DFT results

We ran r2SCAN on intermetallic YPd in Cmcm (on the lattice of YCu) and found that its transverse speed of sound in a polycrystal is 2.017 km/s and its elastic Debye temperature is 243.2 K.

We ran PBEsol on Fe₆NO in R3̄ and found that its transverse speed of sound in a polycrystal is 3.371 km/s and its elastic Debye temperature is 523.8 K.

When strontium magnesium sulfide (SrMgS₂) in Pmmn is calculated with r2SCAN, the transverse speed of sound in a polycrystal is 3.120 km/s and the elastic Debye temperature is 361.9 K.

We ran PBEsol on intermetallic MnFe₂Co₄Ni₂ in P3m1 (remark: doubtful) and found that its transverse speed of sound in a polycrystal is 3.205 km/s and its elastic Debye temperature is 488.2 K.

We ran PBEsol on potassium uranium oxide (K₂UO₄) in Cmmm and found that its transverse speed of sound in a polycrystal is 2.331 km/s and its elastic Debye temperature is 279.4 K.

We ran PBEsol on CoNi12Cu3 in P4/mmm and found that its transverse speed of sound in a polycrystal is 3.200 km/s and its elastic Debye temperature is 485.9 K.

When LuGe in Cmcm is calculated with HISS, the transverse speed of sound in a polycrystal is 2.538 km/s and the elastic Debye temperature is 302.8 K.

When Sr3PbCu2O6 in P-1 (P-1 order with 44% unlike pairs) is calculated with r2SCAN, the transverse speed of sound in a polycrystal is 2.792 km/s and the elastic Debye temperature is 379.5 K.